Calculated properties

Formula  Case  Theory  Theoretical band gap [eV]
Hf4 S4 Se1 Te3  free-standing 2D crystal  DFT-LDA  0.00